First-principles data

orthorhombic Sb$_{2}$Se$_{3}$ (space group Pnma), XPS Sb 3d5/2 signal; HSE06 hybrid DFT; electron binding energy with the valence band edge E$_{v}$ taken as zero 525.78 eV